DFT results

We ran r²SCAN+rVV10 on the band of the Si-O stretch of OH bonded to Si (mixed with the motion of the slab's own bonds; the lower in wavenumber of 2 such; 2 modes per cell) at the reacting site after the step O-H* + Si(nPr)(OMe)3 → O-Si(nPr)(OMe)2* + MeOH on (101) surface of α-cristobalite SiO2 with 4.9 Q³ silanols/nm² (1.6 nm² surface cell) (remark: the product may have lower forms) and found that its average length of the stretching bonds is 1.630 Å, its bond-parallel Cartesian force constant k∥ between the two bonded atoms is 26.1 eV/Å² and its contrib. of named motion to band is 70 %.